First-principles data

At the LDA on r2SCAN+rVV10 geometries level, a shorted capacitor of wurtzite Al0.67Sc0.33N (0001) between Mo(110) electrodes (8 cation planes thick, ordered alloy with zigzag chains of the rarer cation, bcc Mo strained to fit the film, abrupt single-domain model, with Sc in place of all the outermost cations at its top interface) (remark: not checked against measurements) shows an energy difference between the two polarisation directions (upward minus downward) of 0.28 J/m².